Compound & Case & Method & Remark & dTS(O–H), reacting atoms [Å] & dTS(H–Ru), reacting atoms [Å] & dTS(O–Ru), reacting atoms [Å] \\
\hline
clean Ru(0001) & reaction Si(OH)(OtBu)3 → C12H27O4Si* + H* (by O-H scission; Si(OH)(OtBu)3 = tris(tert-butoxy)(hydroxy)silane) at a full inhibitor layer of (dimethylamino)trimethylsilane (bound by SiMe3(NMe2) → SiC5H14N* + ½ H2; 1.9 per nm²), less one molecule per cell,, slab cell with a surface area of 1.57 nm² & r2SCAN+rVV10 & an unconfirmed saddle & 1.35 & 2.06 & 2.18 \\